crystal	symmetry	system	method	remark	result
amorphous InGaZn₄O₇ capped with amorphous Al₂O₃	-	Al atom (bonded to 4 O at 1.79 to 1.96 Å and 1 S at 2.29 Å; bonded to the added S; 2.2 Å into the amorphous Al2O3 from the interface) at an O vacancy with added S (charge 0; 0.1 Å into the amorphous Al2O3 from the interface) in a stack	HSE06 ΔSCF	atoms' shifts narrowly missed their lab check; one small model of the interface; includes a wider rearrangement of the stack; the frozen core made Al's shifts 12% off in test molecules	ΔE_B(Al 2p) relative to the same atom in the defect-free system -0.35 eV
Ti₃AlC(001)/m-HfO₂(001)/Ti₃AlC(001) MIM structure	-	Al atom (bonded to 7 Ti at 2.72 to 2.90 Å, 1 Al at 2.74 Å and 1 Hf at 3.35 Å; bonded to the added Al; in the electrode's outer plane) at Al on Ti's site (in the electrode's outer plane) in a stack	LAK ΔSCF on r2SCAN geometries	atoms' shifts narrowly missed their lab check; one small model of the interface; the stack's own moments are left out; the frozen core made Al's shifts 12% off in test molecules	Al 2p core-level shift (CLS) referenced to the mean binding energy within the electrode in the absence of the defect -0.36 eV
Al₂O₃ on (0001) GaN	-	Al atom (bonded to 4 O at 1.73 to 1.83 Å; 2.3 Å from the defect's centre; 2.1 Å into the amorphous Al2O3 from the interface at the Ga face (0001) of GaN) at an O vacancy with added 2 H (charge +4; 1.7 Å into the amorphous Al2O3 from the interface at the Ga face (0001) of GaN) in a stack	PBEsol ΔSCF on HSE06 geometries	atoms' shifts narrowly missed their lab check; one small model of the interface; the glass has partly ordered; includes a wider rearrangement of the stack; the passivant doesn't stay bonded at the defect; the frozen core made Al's shifts 12% off in test molecules	Al 2p chemical shift from the average binding energy in the bulk-like region of the amorphous Al₂O₃ in the absence of the defect 1.71 eV; Al 2p binding energy shift due to initial-state effects, relative to the line averaged over the interior of the amorphous Al₂O₃ before the defect is introduced 1.79 eV; ΔBE(Al 2p), final-state component, w.r.t. avg. BE inside defect-free a-Al₂O₃ -0.08 eV
AlAs	-	O-Be pair (O_As–Be_Al), charge 0, atom: Al with 1 O at 1.92 Å and 3 As at 2.46 to 2.52 Å, 1.9 Å from the defect	r2SCAN ΔSCF	such values missed their lab check, which had only other elements; one k-point can split like atoms by about 0.3 eV	Al 2p core-electron binding energy shift (ΔCEBE) relative to the pristine lattice 0.95 eV; Al 2p initial-state CLS vs. defect-free bulk 0.79 eV; ΔE_B(Al 2p) due to final-state effects (vs. the pristine host) 0.16 eV
amorphous Al2O3 on amorphous InGaZnO4	-	Al atom (bonded to 5 O at 1.83 to 1.93 Å and 1 F at 2.08 Å; bonded to the added F; 1.2 Å into the amorphous Al2O3 from the interface) at W on Ga's site with added F (charge +2; at the interface) in a stack	PBEsol ΔSCF on HSE06 geometries	atoms' shifts narrowly missed their lab check; one small model of the interface; includes a wider rearrangement of the stack; atoms move off their sites; the frozen core made Al's shifts 12% off in test molecules	Al 2p chemical shift from the average binding energy in the bulk-like region of the amorphous Al₂O₃ in the absence of the defect 0.45 eV; Al 2p binding energy shift due to initial-state effects, relative to the line averaged over the interior of the amorphous Al₂O₃ before the defect is introduced 0.52 eV; ΔBE(Al 2p), final-state component, w.r.t. avg. BE inside defect-free a-Al₂O₃ -0.07 eV
amorphous In₃GaZn₂O₈ capped with amorphous Al₂O₃	-	Al atom (bonded to 5 O at 1.73 to 2.01 Å; 3.6 Å from the defect's centre; 2.1 Å into the amorphous Al2O3 from the interface) at an O vacancy with added S (charge +6; 1.1 Å into the amorphous In3GaZn2O8 from the interface) in a stack	r2SCAN ΔSCF on HSE06 geometries	atoms' shifts narrowly missed their lab check; one small model of the interface; includes a wider rearrangement of the stack; an unsure alignment; atoms move off their sites; the passivant doesn't stay bonded at the defect; the frozen core made Al's shifts 12% off in test molecules	ΔE_B(Al 2p) relative to the same atom in the defect-free system 1.77 eV
metal-insulator-metal stack (amorphous Al₂O₃, Mo(110) electrodes, O excess of 6.2 atoms/nm²)	-	Al atom (bonded to 4 O at 1.79 to 2.08 Å; 1.9 Å from the defect's centre; 2.9 Å into the amorphous Al2O3 from the electrode's outer plane) at an O vacancy (3.7 Å into the amorphous Al2O3 from the electrode's outer plane) in a stack	PBEsol ΔSCF on r2SCAN geometries	atoms' shifts narrowly missed their lab check; one small model of the interface; the stack has a lower, rebuilt form; a final state screened by an electron from the metal, up to 1 eV under the poorly screened one; the frozen core made Al's shifts 12% off in test molecules	ΔE_B(Al 2p) relative to the same atom in the defect-free system -0.59 eV; initial-state contribution to the Al 2p core-level shift relative to the same atom without the defect 0.11 eV; final-state component of the Al 2p CLS vs. the same atom in the defect-free cell -0.70 eV
Al2O3 on Si(001)	-	Al atom (bonded to 4 O at 1.73 to 1.86 Å; 4.3 Å from the defect's centre; 3.2 Å into the amorphous Al2O3 from the interface) at a Si dangling bond (backed by two Si and one O) (charge -1; 0.6 Å into the Si from the interface) in a stack	HSE06 ΔSCF	atoms' shifts narrowly missed their lab check; one small model of the interface; the frozen core made Al's shifts 12% off in test molecules	Al 2p chemical shift from the average binding energy in the bulk-like region of the amorphous Al₂O₃ in the absence of the defect -0.88 eV
h-BN	P63/mmc	Al on B's site next to a vacancy of N, at the measured lattice, charge +1, atom: Al with 3 N at 1.77 to 2.14 Å, part of the defect	r2SCAN ΔSCF	such values missed their lab check, which had only other elements	Al 2p core-level binding energy shift relative to substitutional Al on the B site in charge state 0 1.84 eV; Al 2p initial-state CLS vs. Al_B (q = 0) 2.14 eV; final-state contribution to the Al 2p core-level shift relative to Al on the B site in charge state 0 -0.30 eV
rutile GeO₂	P4₂/mnm	As-Al pair (As_Ge–Al_Ge), charge 0, atom: Al with 6 O at 1.87 to 1.91 Å, part of the defect	r2SCAN ΔSCF	such values missed their lab check, which had only other elements	Al 2p core-level binding energy shift relative to substitutional Al on the Ge site in charge state -1 0.49 eV; Al 2p initial-state CLS vs. Al_Ge (q = -1) 0.49 eV; final-state contribution to the Al 2p core-level shift relative to Al on the Ge site in charge state -1 0.00 eV
amorphous Al₂O₃ capped with amorphous HfO₂	-	Al atom (bonded to 5 O at 1.71 to 2.10 Å; 3.3 Å from the defect's centre; 0.9 Å into the amorphous Al2O3 from the interface) at an O vacancy with added F (charge +1; 0.1 Å into the amorphous Al2O3 from the interface) in a stack	PBEsol ΔSCF on HSE06 geometries	atoms' shifts narrowly missed their lab check; one small model of the interface; includes a wider rearrangement of the stack; atoms move off their sites; the frozen core made Al's shifts 12% off in test molecules	Al 2p chemical shift from the average binding energy in the bulk-like region of the amorphous Al₂O₃ in the absence of the defect -0.39 eV; Al 2p binding energy shift due to initial-state effects, relative to the line averaged over the interior of the amorphous Al₂O₃ before the defect is introduced -0.17 eV; ΔBE(Al 2p), final-state component, w.r.t. avg. BE inside defect-free a-Al₂O₃ -0.22 eV
Al₂O₃ on (110) In₀.₅Ga₀.₅As	-	Al atom (bonded to 4 O at 1.79 to 1.89 Å and 1 F at 1.83 Å; bonded to the added F; 1.4 Å into the amorphous Al2O3 from the interface) at a Ga dangling bond (backed by three As) with added F (charge 0; 0.6 Å into the In0.5Ga0.5As from the interface) in a stack	HSE06 ΔSCF	atoms' shifts narrowly missed their lab check; one small model of the interface; the alloy is an ordered stand-in; the frozen core made Al's shifts 12% off in test molecules	Al 2p chemical shift from the average binding energy in the bulk-like region of the amorphous Al₂O₃ in the absence of the defect -0.24 eV
Al₀.₂₅Ga₀.₇₅N/GaN(0001) with the Al₀.₂₅Ga₀.₇₅N coherently strained to the substrate	-	Al atom (bonded to 1 H at 1.76 Å and 4 N at 1.93 to 2.00 Å; bonded to the added H; 0.9 Å into the Al0.25Ga0.75N from the interface at the N face (000-1) of GaN) at interstitial H (charge -1; 0.3 Å into the Al0.25Ga0.75N from the interface at the N face (000-1) of GaN) in a stack	PBEsol ΔSCF on HSE06 geometries	atoms' shifts narrowly missed their lab check; one small model of the interface; the alloy is an ordered stand-in; the frozen core made Al's shifts 12% off in test molecules	ΔE_B(Al 2p) relative to the same atom in the defect-free system -0.61 eV; initial-state contribution to the Al 2p core-level shift relative to the same atom without the defect -0.52 eV
alpha-Al₂O₃	R3̄c	O-Si pair (Oᵢ–Si_Al), charge -3, atom: Al with 6 O at 1.92 to 2.26 Å and 1 Si at 2.40 Å, 2.4 Å from the defect	PBEsol ΔSCF on r2SCAN geometries	such values missed their lab check, which had only other elements	Al 2p core-electron binding energy shift (ΔCEBE) relative to the pristine lattice -1.30 eV
monoclinic HfO₂	-	Ta-Al pair (Ta_Hf–Al_Hf), charge 0, atom: Al with 6 O at 1.85 to 2.07 Å, part of the defect	PBEsol ΔSCF on r2SCAN geometries	such values missed their lab check, which had only other elements	Al 2p core-level binding energy shift relative to substitutional Al on the Hf site in charge state -1 0.16 eV
4H-CSi	-	Si-Al pair (Si_C–Al_Si), 4H polytype, charge +1, on the Si site with 4 C at 1.88 to 1.89 Å and the C site with 4 Si at 1.89 Å, atom: Al with 4 C at 1.92 to 2.25 Å and 4 Si at 2.47 to 2.57 Å, part of the defect	PBEsol ΔSCF on r2SCAN geometries	such values missed their lab check, which had only other elements; less sure, as charge may have moved towards the hole	Al 2p core-level binding energy shift relative to substitutional Al on the Si site in charge state -1 1.58 eV
amorphous SiO₂ capped with amorphous Al₂O₃	-	Al atom (bonded to 4 O at 1.71 to 1.83 Å; 3.0 Å from the defect's centre; 5.4 Å into the amorphous Al2O3 from the interface) at an O vacancy (charge 0; 5.2 Å into the amorphous Al2O3 from the interface) in a stack	r2SCAN ΔSCF on HSE06 geometries	atoms' shifts narrowly missed their lab check; one small model of the interface; the frozen core made Al's shifts 12% off in test molecules	Al 2p chemical shift from the average binding energy in the bulk-like region of the amorphous Al₂O₃ in the absence of the defect 0.30 eV
GaN	-	Ge-Al pair (Ge_Ga–Al_Ga), charge +1, atom: Al with 4 N at 1.88 to 1.94 Å, part of the defect	PBEsol ΔSCF on r2SCAN geometries	such values missed their lab check, which had only other elements	Al 2p core-level binding energy shift relative to substitutional Al on the Ga site in charge state 0 0.49 eV
amorphous Al₂O₃ layer between (001)-oriented TaN electrodes	-	Al atom (bonded to 6 O at 1.85 to 2.18 Å; 3.8 Å into the amorphous Al2O3 from the electrode's outer plane) in a stack	r2SCAN ΔSCF	atoms' shifts narrowly missed their lab check; one small model of the interface; the stack has a lower, rebuilt form; the shift's zero is unsure by a few tenths of an eV; the frozen core made Al's shifts 12% off in test molecules	Al 2p core-electron binding energy shift (ΔCEBE), zeroed at the mean for amorphous Al₂O₃ lying 3 to 5.5 Å from the metal -0.21 eV
amorphous Al₂O₃ capped with amorphous ZrO₂	-	Al atom (bonded to 3 O at 1.86 to 1.89 Å and 1 Zr at 3.15 Å; 1.7 Å from the defect's centre; 1.6 Å into the amorphous Al2O3 from the interface) at an O vacancy (charge 0; 0.1 Å into the amorphous Al2O3 from the interface) in a stack	PBEsol ΔSCF on HSE06 geometries	atoms' shifts narrowly missed their lab check; one small model of the interface; the frozen core made Al's shifts 12% off in test molecules	ΔE_B(Al 2p) relative to the same atom in the defect-free system -1.12 eV; initial-state contribution to the Al 2p core-level shift relative to the same atom without the defect -0.32 eV; final-state component of the Al 2p CLS vs. the same atom in the defect-free cell -0.80 eV
rhombohedral AlLaO₃	-	N-Mg pair (N_O–Mg_Al), charge +2, atom: Al with 4 O at 1.72 to 1.96 Å and 1 N at 1.84 Å, 1.8 Å from the defect	r2SCAN ΔSCF	such values missed their lab check, which had only other elements	Al 2p core-electron binding energy shift (ΔCEBE) relative to the pristine lattice 0.18 eV; Al 2p initial-state CLS vs. defect-free bulk 0.20 eV; ΔE_B(Al 2p) due to final-state effects (vs. the pristine host) -0.02 eV